rev-vdW-DF2//r²SCAN+rVV10 predicts that the reaction MoO2Cl2 → MoO2Cl* + Cl* at a full inhibitor layer of aniline (bound by aniline → C6H6N* + ½ H2; 3.3 per nm²), less one molecule per cell, on clean Ru(10-10) (supercell area of 0.92 nm²) (remark: not checked against measurements; its electronic state is in doubt; r2SCAN+rVV10's magnetism here may be an artefact) has a reaction energy (from the separated reactants to the adsorbed products) of -1.66 eV. optB88-vdW//r²SCAN+rVV10 gives the reaction C2F3O2* → CF3* + CO2 at a full inhibitor layer of CF3COOH (bound by CF3COOH → C2O2F3* + ½ H2; 5.6 per nm²) on clean (100) surface of TiN (supercell area of 1.78 nm²) (remark: r2SCAN+rVV10 missed its lab check on layers' densities and losses) a reaction energy (to the adsorbed products) of 1.83 eV, a reaction energy (to the separated products) of 2.24 eV and a desorption energy of the gaseous product of 0.41 eV. RPBE//r²SCAN+rVV10 predicts that the reaction Mo(CO)6 → Mo(CO)5* + CO* (and then CO leaves to the gas) on Cl(0.5 ML, fourfold hollow)/Cu(100) in a c(2×2) structure (supercell area of 1.01 nm²) (remark: not checked against measurements) has a reaction energy (from the separated reactants to the adsorbed products) of 1.67 eV, a reaction energy (from the separated reactants to the separated products) of 1.55 eV and a desorption energy of the gaseous product of -0.12 eV. ωB97M-V//r²SCAN+rVV10 gives the reaction RuH(PhEt)* + H2 → RuH(H2)* + PhEt on Si(100)-(2×1), with one H on each dimer atom, carrying the product of Ru(PhEt)(Et-chd) → Ru(PhEt)* + Et-chd (supercell area of 1.18 nm²) (remark: not checked against measurements; the precursor's own reaction is doubtful) a reaction energy (from the separated reactants to the separated products) of 2.06 eV.